DFT results

* intermetallic Ca5Ga (P4/mmm): MACE-MPA-0 (machine-learned potential) (remark: without LO-TO splitting) highest-frequency Γ mode without LO–TO splitting 159 1/cm
* intermetallic Rh8CuAu (P4/m): PET-MAD-S 1.6 (machine-learned potential) bulk modulus 223 GPa